Simulation summary

| Formula | Method | Remark | Result | expt. |
|---|---|---|---|---|
| Be(0001) contact to CuBS2(101), lattice match 3 | r²SCAN+rVV10 with HSE06 band edges | this method failed a lab check: a barrier's change between two metals on one substrate | n-type barrier height 1.65 eV; p-type barrier height 1.09 eV | - |
| I41/amd WB(001) on C2/m MnPS3(001) | r²SCAN+rVV10 with HSE06 band edges | this method failed a lab check: a barrier's change between two metals on one substrate | n-type barrier height 1.38 eV; p-type barrier height 1.61 eV | - |
| monolayer PtSe2 on Ru(0001) | r²SCAN+rVV10 with HSE06 band edges | this method failed a lab check: a barrier's change between two contacts, against spectra | n-type barrier height 1.14 eV; p-type barrier height 0.606 eV | - |
| FeNi3(100) contact to SiO2(001) (P4_12_12) | r²SCAN+rVV10 with HSE06 band edges | this method failed a lab check: a barrier's change between two metals on one substrate | n-type barrier height 3.29 eV; p-type barrier height 4.26 eV | - |
| P4/mmm TiAl(001) on C2/m Ga4GeO8(001), fit 2 | r²SCAN+rVV10 with HSE06 band edges | this method failed a lab check: a barrier's change between two metals on one substrate | n-type barrier height 0.321 eV; p-type barrier height 3.93 eV | - |
| ZrNCl monolayer on a Co(0001) electrode | r²SCAN+rVV10 with HSE06 band edges | this method failed a lab check: a barrier's change between two contacts, against spectra | n-type barrier height 0.279 eV; p-type barrier height 2.60 eV | - |
| Sb(0001) on SnO2(101) (rutile type) | r²SCAN+rVV10 with HSE06 band edges | - | n-type barrier height -0.111 eV | - |
| RuO2 contact on InAlAs2(110) | r²SCAN with HSE06 band edges | this method failed a lab check: a barrier's change between two contacts on one III–V crystal; this method failed a lab check: a barrier's change between two nitrides or other such compounds on Si or Ge | n-type barrier height 0.756 eV; p-type barrier height 0.604 eV | - |
| Fm-3m Rh2P(111) on Pnma YF3(101) | r²SCAN+rVV10 with HSE06 band edges | this method failed a lab check: a barrier's change between two metals on one substrate | n-type barrier height 3.65 eV; p-type barrier height 6.67 eV | - |
| TiC(100) contact to Ge(100) | r²SCAN+rVV10 with HSE06 band edges | this method failed a lab check: a barrier's change between two metals on one substrate | n-type barrier height 0.492 eV; p-type barrier height 0.179 eV | - |
| TaB(010) contact to TiO2(100) (P4_2/mnm) | r²SCAN+rVV10 with HSE06 band edges | this method failed a lab check: a barrier's change between two metals on one substrate | n-type barrier height 0.455 eV; p-type barrier height 2.92 eV | - |
| TiN(100) contact to monoclinic ZrO2(110) | r²SCAN+rVV10 with HSE06 band edges | this method failed a lab check: a barrier's change between two metals on one substrate | n-type barrier height 0.895 eV; p-type barrier height 4.31 eV | TiN on ZrO2: Schottky barrier for electrons 2 eV (film, in ZrO2/SrO/ZrO2 capacitor stack, approximate, internal photoemission) |
| Co2AlSi2(11-20) contact to Ca3AsN(100) | r²SCAN+rVV10 with HSE06 band edges | this method failed a lab check: a barrier's change between two metals on one substrate | n-type barrier height 1.10 eV; p-type barrier height 0.527 eV | - |
| Na(100) contact to Li2AgSb(100) | r²SCAN+rVV10 with HSE06 band edges | this method failed a lab check: a barrier's change between two metals on one substrate | n-type barrier height 0.866 eV; p-type barrier height -0.201 eV | - |
| Cu(001) on Ca-terminated CaSnO3(010) (orthorhombic perovskite type) | r²SCAN+rVV10 with HSE06 band edges | - | n-type barrier height 0.534 eV | - |
| Au(100) contact to Na3Sb(0001), lattice match 3 | r²SCAN+rVV10 with HSE06 band edges | this method failed a lab check: a barrier's change between two metals on one substrate | n-type barrier height 0.233 eV; p-type barrier height 0.655 eV | - |
| ScSi(010) contact to PdSe(100) | r²SCAN+rVV10 with HSE06 band edges | this method failed a lab check: a barrier's change between two metals on one substrate | n-type barrier height 0.226 eV; p-type barrier height 0.683 eV | - |
| Cr(110) contact to ZnTiO3(10-14) | r²SCAN+rVV10 with HSE06 band edges | this method failed a lab check: a barrier's change between two metals on one substrate | n-type barrier height 0.727 eV; p-type barrier height 4.03 eV | - |
| HfGe2 contact on Ge(110) | r²SCAN with HSE06 band edges | - | n-type barrier height 0.618 eV; p-type barrier height 0.0347 eV | - |
| LaZn(110) contact to Ba2ZnBi2(011) | r²SCAN+rVV10 with HSE06 band edges | this method failed a lab check: a barrier's change between two metals on one substrate | n-type barrier height 0.0393 eV; p-type barrier height -0.00739 eV | - |
| Au(111) on BaSO4(001) (baryte structure) | r²SCAN+rVV10 with HSE06 band edges | - | n-type barrier height 4.84 eV | - |
| Ti8C5(01-12) contact to SrTiO3(100) | r²SCAN+rVV10 with HSE06 band edges | this method failed a lab check: a barrier's change between two metals on one substrate | n-type barrier height 0.350 eV; p-type barrier height 2.99 eV | - |
| Sr(0001) contact to AlGaN2(100) [wurtzite (11-20)] | r²SCAN+rVV10 with HSE06 band edges | this method failed a lab check: a barrier's change between two metals on one substrate | n-type barrier height 1.98 eV; p-type barrier height 2.40 eV | - |
| ZrSe2 monolayer on a Pt(111) electrode | r²SCAN+rVV10 with HSE06 band edges | the sheet didn't stay whole; this method failed a lab check: a barrier's change between two contacts, against spectra | n-type barrier height 0.506 eV; p-type barrier height 0.536 eV | - |
| ScB2(11-20) contact to Cu2ZnSnS4(100) | r²SCAN+rVV10 with HSE06 band edges | this method failed a lab check: a barrier's change between two metals on one substrate | n-type barrier height 0.489 eV; p-type barrier height 0.841 eV | - |
| α-In2Se3 monolayer (octahedral In down) on a Mo(111) electrode | r²SCAN+rVV10 with HSE06 band edges | the sheet didn't stay whole; this method failed a lab check: a barrier's change between two contacts, against spectra | n-type barrier height 0.116 eV; p-type barrier height 1.42 eV | - |
| ZrGe2 on Ga2AsSb(001) | r²SCAN with HSE06 band edges | this method failed a lab check: a barrier's change between two contacts on one III–V crystal; this method failed a lab check: a barrier's change between two nitrides or other such compounds on Si or Ge | n-type barrier height 0.0980 eV; p-type barrier height 0.314 eV | - |
| Nb3Sn(100) contact to CsCl(110) | r²SCAN+rVV10 with HSE06 band edges | this method failed a lab check: a barrier's change between two metals on one substrate | n-type barrier height 2.00 eV; p-type barrier height 4.58 eV | - |
| Ni2Si(001) contact to ZrCoBi(110) | r²SCAN+rVV10 with HSE06 band edges | this method failed a lab check: a barrier's change between two metals on one substrate | n-type barrier height 0.560 eV; p-type barrier height 0.735 eV | - |
| CoSi2(111) contact to LuNbO4(110), lattice match 3 | r²SCAN+rVV10 with HSE06 band edges | this method failed a lab check: a barrier's change between two metals on one substrate | n-type barrier height 1.45 eV; p-type barrier height 3.76 eV | - |
| NiSi(011) contact to HgCdTe2(001) [zincblende (100)] | r²SCAN+rVV10 with HSE06 band edges | this method failed a lab check: a barrier's change between two metals on one substrate | n-type barrier height -0.277 eV; p-type barrier height 0.709 eV | - |
| NbSe2(0001) contact to cubic HfO2(111), lattice match 2 | r²SCAN+rVV10 with HSE06 band edges | this method failed a lab check: a barrier's change between two metals on one substrate | n-type barrier height 3.43 eV; p-type barrier height 2.00 eV | - |